{"compound": "wurtzite beryllium oxide", "system": "carbon incorporated on the beryllium sublattice, charge +2", "method": "DFT-PBEsol", "nearest-neighbor C–O distance (4 O atoms) [angstrom]": 1.43, "C–O bond-stretching force constant (4 nearest O neighbours) [eV/Å²]": 9.0}
{"compound": "wurtzite Al0.67Sc0.33N with Be on 2.08% of the cation sites and O on 2.08% of the anion sites", "system": "stress-free, one quasi-random Al31Sc16BeN47O cell, uniform polarization reversal through the layered hexagonal structure", "method": "r²SCAN+rVV10", "volume per cation site at the transition state [Å3]": 21.91, "c/a ratio at the transition state": 1.287, "computed E_gap (at the transition state) [eV]": 2.03}
{"compound": "SiO2 on Si0.75Ge0.25(001) coherently strained to Si", "system": "Si dangling bond (backed by two Si and one Ge, a centre of the Pb family) near the interface, 0.9 Å into the Si0.75Ge0.25 from interface 1, total charge 0, reaction: Si-H + HCl → Si-Cl + H2", "method": "HSE06 + transition-state theory with a kT/h prefactor", "remark": "one path at one site in one model; not checked against measurements", "log10(k_forward [s⁻¹]), ZPE included, at 125 °C": 1.7, "log10(k_forward [s⁻¹]), ZPE included, at 400 °C": 6.5, "log10 k_r (s⁻¹, ZPE-corrected, T = 125 °C)": -8.6, "log10 k_r (s⁻¹, ZPE-corrected, T = 400 °C)": 0.4}
{"compound": "amorphous InGaZnO_x (In/Ga/Zn molar ratio 2/1/2)", "system": "O atom (bonded to 1 In, 1 Ga and 1 Zn; to 1 In, 1 Ga and 2 Zn without the defect; 2.83 Å from the defect) at an O vacancy holding one H (charge +1; as H on metal; the missing O was bonded to 1 In, 1 Ga and 1 Zn; nearest metals Ga at 1.6 Å, Zn at 2.0 Å, In at 2.4 Å, Zn at 3.5 Å and Zn at 3.7 Å)", "method": "DFT-r2SCAN", "remark": "not checked against measurements; a learned potential made the glass; without the cell's charged background, about 0.2 eV higher per unit of positive charge; with the core hole its sign may differ", "initial-state chemical shift of the O 1s binding energy from its mean in the defect-free film [eV]": 0.26, "initial-state chemical shift of the O 1s XPS binding energy from the same atom's defect-free value [eV]": 0.11}
{"compound": "a shorted capacitor of polar (Pca21) Hf0.5Zr0.5O2 (111) between N-ended WN(0001) electrodes", "system": "6 cation planes thick, ordered alloy, NiAs-type WN strained to fit the film, abrupt single-domain model, polarization counted from cubic fluorite", "method": "RPBE on r²SCAN+rVV10 geometries", "remark": "the same calculation in r2SCAN+rVV10 missed its lab check; an electrode reconstructed; includes any change in the interface's bonding", "electron barrier change ΔΦ_n upon polarization switching (away from the electrode minus toward it) [eV]": -0.56}
{"compound": "gaseous SnMe(NH2)2", "system": "name: diamido(methyl)tin", "method": "ωB97M-V//ωB97X-D3(BJ)", "remark": "not checked against measurements", "vertical IE [eV]": 7.23, "adiabatic IP [eV]": 6.28, "vertical EA [eV]": 1.11, "adiabatic electron affinity EA_ad [eV]": 1.81, "anion vertical detachment energy [eV]": 2.50}
{"compound": "Si in place of Hf at the 180° domain wall on (010) in polar orthorhombic (Pca21) HfO2", "system": "with the tetragonal pattern reversed and the polar layers in register, which is locally Pbca, at +1% biaxial strain across the polar axis, charge 0, defect at (0, 0, 0) of the non-polar parent's cell, one defect per 53 Å² of wall, wall moving with oxygen crossing the cation plane", "method": "LDA on r²SCAN+rVV10 geometries", "remark": "not checked against measurements", "barrier to domain-wall motion in the defect-free reference, same wall area [eV]": 0.855}
{"compound": "amorphous SiO2 with 4.1×10¹⁴ OH/cm²", "system": "reaction O-H* + HfCp(NMe2)3 → O-Hf(C5H5)(NMe2)2* + HNMe2 (HfCp(NMe2)3 = (cyclopentadienyl)tris(dimethylamido)hafnium) at a full inhibitor layer of butanoic acid (bound by nPrCOOH + OH* → C4H7O2* + H2O; 3.4 per nm²), less one molecule per cell,, 1.45 nm² cell", "method": "HSE06-D3(BJ)//r²SCAN+rVV10", "remark": "not checked against measurements; one patch of a glass that a learned potential made; the slab has a lower form", "reaction energy with the products still adsorbed, referenced to the separated reactants [eV]": -2.08}
{"compound": "sinoite (disilicon dinitride oxide)", "system": "antimony incorporated on the silicon sublattice, charge +1, atom: Si with 1 O at 1.62 Å and 3 N at 1.70 to 1.74 Å, 3.1 Å from the defect", "method": "r²SCAN ΔSCF", "remark": "such values missed their lab check; the frozen core may make Si's shifts 10 to 20% too large", "ΔBE(Si 2p) vs. defect-free bulk [eV]": 0.79, "Si 2p BE shift due to initial-state effects, relative to the perfect lattice [eV]": 0.81, "core-hole screening component of the silicon 2p XPS chemical shift vs. the defect-free crystal [eV]": -0.02}
{"compound": "bare Mo(110)", "system": "reaction MoO2Cl2 → MoOCl2* + O* at a full inhibitor layer of acetylacetone (enol) (bound by Hacac → C5H7O2* + ½ H2; 3.3 per nm²), 1.54 nm² cell, gas at 10 Pa", "method": "transition-state theory on optB88-vdW//r²SCAN+rVV10", "remark": "not checked against measurements; from a constrained structure, not a true saddle; the inhibitors move aside, over an unknown barrier; the top may be a constrained point on the way into the layer; with estimated vibrations", "decadic logarithm of the reverse reaction rate constant, k in s⁻¹, at 400 °C": 0.9}
{"compound": "MgO bulk", "space_group": "Fm-3m", "system": "etch reaction MgO(s) + 2 Htfac(g) → Mg(tfac)2(g) + H2O(g) (tfac = trifluoroacetylacetonate)", "method": "rev-vdW-DF2//r²SCAN+rVV10", "remark": "only r2SCAN+rVV10 has a lab check's verdict", "net reaction energy per atom removed [eV]": 0.13}
{"compound": "Ca4In2N", "space_group": "I4_1/amd, no. 141", "system": "r2SCAN structure", "method": "LAK + Boltzmann transport with a constant mean free path", "remark": "not checked against measurements", "transverse orbital magnetoresistance Δρ/ρ at Bλ = 100 T nm (averaged over three axes) [%]": 2.1, "transverse orbital magnetoresistance Δρ/ρ at Bλ = 1000 T nm (averaged over three axes) [%]": 46, "orbital Δρ_∥/ρ_0 averaged over three axes at Bℓ = 100 T·nm [%]": 0.21, "orbital Δρ_∥/ρ_0 averaged over three axes at Bℓ = 1000 T·nm [%]": 1.5}
{"compound": "4H-silicon carbide", "system": "zinc incorporated on the silicon sublattice, 4H polytype, hexagonal (h) Si site, charge -2", "method": "DFT-r2SCAN", "distance of the zinc atom from its nominal lattice position [angstrom]": 0.01}
{"compound": "complexation equilibrium [Ag(H2O)4]⁺ + C3H3N2⁻ ⇄ [Ag(C3H4N2)(OH)] + 3 H2O in water", "system": "ligand, in any protonation state: pyrazole", "method": "r²SCAN-D4/SMD//B3LYP-D4 with 12 explicit outer waters", "remark": "the same calculation in ωB97M-V/SMD missed its lab check; the method's mean absolute error on like measurements is 1.9 log units", "log10 K_assoc at T = 25 °C": 8.2}
{"compound": "gas-phase reaction Zr(NMe2)3(StBu) → Zr(NMe2)3 + StBu", "method": "a collision-limit estimate on ωB97M-V//PBE0-D3(BJ)", "remark": "not checked against measurements", "log10 of the upper limit to the high-pressure-limit rate constant (s⁻¹) at 200 °C": -22.6, "log10 of the upper limit to the high-pressure-limit rate constant (s⁻¹) at 300 °C": -15.2, "log10 of the upper limit to the high-pressure-limit rate constant (s⁻¹) at 400 °C": -9.9}
{"compound": "gaseous pentakis(dimethylamido)niobium (Nb(NMe2)5)", "system": "Nb atom (bonded to 5 N), isolated molecule", "method": "RPBE ΔSCF on r²SCAN+rVV10 geometries", "remark": "its lab check passed, but lacked some of these elements; less sure for a transition metal in a compound", "Nb 3d5/2 binding energy shift relative to Nb bonded to 5 Cl in gas-phase NbCl5 [eV]": -4.36}